First-principles data

η-AuSn4 (#68), (110) surface plane, slab thickness = 8.5 Å
functional: GGA-PBEsol
average nearest-neighbour interatomic distance: 2.791 Å
film thickness (nucleus to nucleus): 7.385 Å
minimum nearest-neighbour distance: 2.749 Å

Hf2Zr3CN4 (#166)
functional: MACE-MPA-0 (machine-learned potential)
stiffness matrix element C44: 165.4 GPa
Poisson's ratio (Hill): 0.258

NaCl-type SnSe, indium on the tin site, 1 of 16 replaced
functional: GGA-PBE
a-axis lattice constant: 6.048 Å
⟨d_NN⟩ (dopant site, 6-fold coordination): 3.031 Å
per-atom volume change ΔV/V_0: -0.397 %

GeC, neutral carbon vacancy defect in a sheet, 32 atoms/cell
functional: GGA-PBEsol
remark: doubtful
valence band maximum below the vacuum level: 4.81 eV